Simulation summary

formula; symmetry; case; functional; result
Ca3SeS2; Immm; -; r2SCAN; "electron density of states mass 1.0 m_e; effective density of conduction states at 300 K 2.6e+19 per cm³; distance to the next conduction band 0.68 eV; hole mass 0.75 m_e; hole density of states mass 0.81 m_e; effective density of valence states at 300 K 1.8e+19 per cm³"
La3IrGa3Ge2; P-62m; 193Ir Mössbauer spectrum; r2SCAN; isomer shift against Ir metal (Ir) 0.40 mm/s
monoclinic InNiLa2O6; P2_1/c, no. 14; -; HSE06; sizes of the largest moments within atomic spheres (Ni) 0.94 μB
hexagonal V2Rb3Cl9; P6_3/mmc, no. 194; -; HSE06; sizes of the largest moments within atomic spheres (V) 1.71 μB
MgMn2(PO4)2; C2/c; -; HSE06; calculated least direct gap 4.77 eV
cubic Pt6Y2B; Fm-3m, no. 225; -; r2SCAN; "nearest neighbours (Pt–B) 2.15 Å; nearest neighbours (Y–Pt) 2.96 Å"
Ge7Si9; P1; -; r2SCAN; "mean Bader basin volume (Ge) 22.8 Å³; mean Bader basin volume (Si) 20.0 Å³"
hexagonal Ga3Ta2Zr3; P6_3/mcm, no. 193; -; r2SCAN; energy of formation -0.54 eV per atom